At the r²SCAN level, F at an interstitial site in amorphous In-Ga-Zn oxide (In:Ga:Zn = 1:1:4 at. ratio) (EF = E_CBM, μ = ½E(F2)) (remark: a learned potential made the glass; not checked against measurements) shows a formation energy spread (1σ) over sites at charge -1 of 0.18 eV. At the DD-PBE0 level, F_O in amorphous In-Ga-Zn-O (In:Ga:Zn = 3:1:2) (EF at the conduction band edge, referenced to half the total energies of F2 and O2) (remark: a learned potential made the glass; not checked against measurements; some sites trap no further electrons; some of its traps are shallow in r2SCAN, and may ionise in a larger cell) shows a formation energy spread (1σ) over sites at charge -1 of 0.65 eV. At the HSE06 level, an O vacancy holding two H in amorphous In-Ga-Zn oxide (In:Ga:Zn = 1:1:2) (Fermi level at the conduction band minimum, against ½O2 and ½H2) (remark: a learned potential made the glass; not checked against measurements) shows a formation energy spread (1σ) over sites at charge +2 of 0.22 eV and a formation energy spread (1σ) over sites at charge 0 of 0.29 eV. According to r²SCAN, V_O in a-In-Ga-Zn-O (In:Ga:Zn = 3:2:1) (EF = E_CBM, μ = ½E(O2)) (remark: a learned potential made the glass; not checked against measurements) has a formation energy spread (1σ) over sites at charge +2 of 0.56 eV. According to HSE06, an O vacancy holding one H in amorphous Ga-Zn oxide (Ga:Zn = 1:5) (Fermi level at the conduction band minimum, against ½O2 and ½H2) (remark: a learned potential made the glass; not checked against measurements) has a formation energy spread (1σ) over sites at charge +1 of 0.42 eV. At the HSE06 level, Cl_O in amorphous In-Ga-Zn-O (In:Ga:Zn = 2:1:2) (EF at the conduction band edge, referenced to half the total energies of Cl2 and O2) (remark: a learned potential made the glass; not checked against measurements) shows a formation energy spread (1σ) over sites at charge +1 of 0.41 eV. According to HSE06, interstitial Cl in a-InGaZnO4 at a reduced density of 5.24 g/cm³ (EF = E_CBM, μ = ½E(Cl2)) (remark: a learned potential made the glass; not checked against measurements) has a formation energy spread (1σ) over sites at charge -1 of 0.29 eV. At the HISS level, hydrogen interstitial (H_i) in amorphous In-Ga oxide with In:Ga = 3:1 (EF = E_CBM, μ = ½E(H2)) (remark: a learned potential made the glass; not checked against measurements; some of its traps are shallow in r2SCAN, and may ionise in a larger cell) shows a formation energy spread (1σ) over sites at charge -1 of 0.52 eV and a site-to-site spread (1σ) in the formation energy of the -1 state with only the hydride counted for the -1 state of 0.41 eV. At the HISS level, N_O in amorphous In-Ga-Zn-O (In:Ga:Zn = 2:3:1) (EF at the conduction band edge, referenced to half the total energies of N2 and O2) (remark: a learned potential made the glass; not checked against measurements, and a related check on crystals missed; a single hole may be bound too weakly) shows a formation energy spread (1σ) over sites at charge 0 of 0.21 eV. According to HISS, hydrogen interstitial (H_i) in amorphous In2O3 (EF = E_CBM, μ = ½E(H2)) (remark: a learned potential made the glass; not checked against measurements) has a formation energy spread (1σ) over sites at charge +1 of 0.26 eV and a site-to-site spread (1σ) in the formation energy of the -1 state with only the hydride counted for the -1 state of 0.36 eV. At the HISS level, Cl on O's site in amorphous In-Ga oxide (In:Ga = 2:1) (Fermi level at the conduction band minimum, against ½Cl2 and ½O2) (remark: a learned potential made the glass; not checked against measurements; some sites trap no further electrons; some of its traps are shallow in r2SCAN, and may ionise in a larger cell) shows a formation energy spread (1σ) over sites at charge -1 of 0.69 eV. According to DD-PBE0, nitrogen substituting for oxygen in amorphous indium gallium oxide with In:Ga = 1:2 (EF at the conduction band edge, referenced to half the total energies of N2 and O2) (remark: a learned potential made the glass; not checked against measurements, and a related check on crystals missed) has a formation energy spread (1σ) over sites at charge +1 of 0.47 eV and a formation energy spread (1σ) over sites at charge -1 of 0.43 eV. According to DD-PBE0, Cl_O in amorphous In-Ga-Zn-O (In:Ga:Zn = 2:2:1) (EF at the conduction band edge, referenced to half the total energies of Cl2 and O2) (remark: a learned potential made the glass; not checked against measurements; some of its traps are shallow in r2SCAN, and may ionise in a larger cell) has a formation energy spread (1σ) over sites at charge -1 of 0.66 eV. At the DD-PBE0 level, chlorine interstitial (Cl_i) in amorphous In-Zn oxide with In:Zn = 1:1 (EF = E_CBM, μ = ½E(Cl2)) (remark: a learned potential made the glass; not checked against measurements) shows a formation energy spread (1σ) over sites at charge -1 of 0.34 eV. At the r²SCAN level, chlorine substituting for oxygen in amorphous indium zinc oxide with In:Zn = 2:1 (EF at the conduction band edge, referenced to half the total energies of Cl2 and O2) (remark: a learned potential made the glass; not checked against measurements; some sites trap no further electrons) shows a formation energy spread (1σ) over sites at charge +1 of 0.30 eV. According to HSE06 (relaxed in HSE06), O-vacancy defect in an a-Ga-Zn-O film composition of Ga:Zn = 1:2 (atomic) (EF = E_CBM, μ = ½E(O2)) (remark: a learned potential made the glass; not checked against measurements) has a formation energy spread (1σ) over sites at charge +2 of 0.54 eV and a formation energy spread (1σ) over sites at charge 0 of 0.32 eV.